At the r²SCAN level, TiAl3 in #139 (D022 structure) shows a Bader charge of Al (on the site beside 8 Al and 4 Ti) of -0.30 e.

According to r2SCAN on r2SCAN+rVV10 geometries, a surface Al atom (bonded to 9 Al, and to F of the adsorbate; 0.2 Å above the adsorbate-free surface's top heavy atom) beside intact adsorbed WF6 on bare Al(111) (coverage 0.91 per nm²) (remark: partly dissociated, with a bond stretched by over 18%; at best metastable, as a reacted form is lower) has a Bader charge of Al (ground state) of 0.65 e and a Bader charge of Al (with the core hole, counting its charge) of -0.62 e.

At the r2SCAN on r2SCAN+rVV10 geometries level, an Al atom (bonded to 2 C and Cl, and to F of the surface) of intact adsorbed AlMe2Cl on β-Si3N4 (0001) surface holding 6.0 F atoms and 6.0 NH species per nm² (coverage 0.67 per nm²) shows a Bader charge of Al (ground state) of 2.32 e, a Bader charge of Al (with the core hole, counting its charge) of 2.44 e and an adsorbate's gain of Bader electrons with the core hole (which overstates the charge transfer) of 0.09.

At the r²SCAN level, an Al substitutional on Hf complexed with a Si substitutional on Hf in ordered Hf0.5Zr0.5O2 in #7 (polar orthorhombic phase, Hf and Zr in alternate (001) planes, charge -1, atom: Al with 6 O at 1.88 to 2.01 Å, part of the defect) shows a Bader charge of Al (ground state) of 2.52 e.

According to r²SCAN, an Al atom (bonded to 4 O at 1.75 to 1.91 Å and 1 F at 1.81 Å; bonded to the added F; 3.0 Å into the amorphous Al2O3 from the electrode's outer plane) at F on O's site (1.8 Å into the amorphous Al2O3 from the electrode's outer plane) in a stack of W(110)/a-Al2O3/W(110) MIM structure with 6.2 added oxygen atoms per nm² (remark: one small model of the interface; the stack has a lower, rebuilt form; includes a wider rearrangement of the stack; atoms move off their sites) has a Bader charge of Al (ground state) of 2.59 e and a gain of electrons on the atom with a core hole (in the bands within about 1 eV of the Fermi level) of 0.02.

At the r2SCAN on r2SCAN+rVV10 geometries level, an Al atom (in C6H18AlN3; bonded to 3 N, and to Cl of the surface) of reacted Al(NMe2)3 (turned into C6H18AlClN3 (with Cl from the slab, on Si)) on Si(100)-(2×1) with two Cl atoms per dimer, one at each end (coverage 0.85 per nm²) (remark: other products may be lower) shows a Bader charge of Al (ground state) of 2.40 e, a Bader charge of Al (with the core hole, counting its charge) of 2.67 e and an adsorbate's gain of Bader electrons with the core hole (which overstates the charge transfer) of 0.30.

According to r²SCAN, Al migration by the vacancy mechanism in RuSi in Pm-3m (on Ru's site, paired with a vacancy of Ru) has a Bader charge of Al (in the lowest state) of 2.16 e, a magnetic moment of Al (in the lowest state) of 0 μB, a relaxation volume (in the lowest state) of -2.2 Å³, a shortest Al-Si distance (in the lowest state) of 2.59 Å and a shortest Al-Ru distance (in the lowest state) of 2.83 Å.

According to r²SCAN, a Li substitutional on Al complexed with a N-site vacancy in wurtzite AlN (charge -1) (remark: the vacancy's electrons may be shared out unevenly) has a Bader charge of Al (mean over 2 atoms 3.6 Å from the defect's centre) of 2.40 e and a Bader charge of Al (mean over 2 atoms 3.8 Å from the defect's centre) of 2.40 e.

At the r²SCAN level, a Si substitutional on Al complexed with a Zr substitutional on Al in alpha-Al2O3 in #167 (charge -2, atom: Al with 3 O at 1.79 Å, 2.4 Å from the defect) shows a Bader charge of Al (ground state) of 2.38 e and a change in the Bader charge of Al (from the perfect crystal) of -0.13 e.

At the r2SCAN on r2SCAN+rVV10 geometries level, an Al atom (bonded to 3 Cl, and to F of the surface) of intact adsorbed AlCl3 on non-crystalline HfO2 carrying 6.7 fluorine atoms per nm² of surface (coverage 0.84 per nm²) (remark: one small patch, and a learned potential made the glass; the surface is metastable, as it has a lower form) shows a Bader charge of Al (ground state) of 2.42 e, a Bader charge of Al (with the core hole, counting its charge) of 2.67 e and an adsorbate's gain of Bader electrons with the core hole (which overstates the charge transfer) of 0.16.

At the r²SCAN level, an added Al atom (bonded to 2 O at 1.71 to 1.84 Å and 2 N at 1.90 to 1.91 Å; 1.0 Å outside the electrode's outer plane) at Al on Ti's site (1.0 Å outside the electrode's outer plane) in a stack of TiN(001)/m-ZrO2(010)/TiN(001) stack with 5.5 extra O atoms per nm² (remark: one small model of the interface; atoms move off their sites) shows a Bader charge of Al (ground state) of 2.53 e.

At the r²SCAN level, Al on La's site next to interstitial O in hexagonal La2O3 in P-3m1 (charge -2, atom: Al with 4 O at 1.77 to 1.82 Å, part of the defect) shows a Bader charge of Al (ground state) of 2.45 e.

At the r²SCAN level, an Al atom (bonded to 3 O at 1.81 to 1.83 Å and 1 Mo at 2.70 Å; 2.3 Å into the amorphous Al2O3 from the electrode's outer plane) in a stack of amorphous Al2O3 sandwiched between two Mo(110) electrodes (remark: one small model of the interface; the stack has a lower, rebuilt form) shows a Bader charge of Al (ground state) of 2.04 e and a gain of electrons on the atom with a core hole (in the bands within about 1 eV of the Fermi level) of 0.04.

According to r2SCAN on r2SCAN+rVV10 geometries, an Al atom (bonded to C and Cl, and to 3 Co of the surface) of intact adsorbed AlMe2Cl on bare Co(0001) (coverage 1.19 per nm²) (remark: partly dissociated, with a bond stretched by over 18%; at best metastable, as a reacted form is lower) has a Bader charge of Al (ground state) of 2.01 e, a Bader charge of Al (with the core hole, counting its charge) of 1.25 e and an adsorbate's gain of Bader electrons with the core hole (which overstates the charge transfer) of 1.46.

According to r²SCAN, an Al substitutional on B in NbB2 in #191 has a Bader charge of Al of 1.96 e, a magnetic moment of Al of 0 μB, a relaxation volume of 10.6 Å³, a shortest Al-B distance of 1.98 Å and a shortest Al-Nb distance of 2.54 Å.